r2SCAN predicts that Hf2Mo3Al4 (Fmmm) has a real part ε1 of the complex permittivity for 633 nm light of 3.5 and an optical dielectric constant (imaginary part, 633 nm) of 27.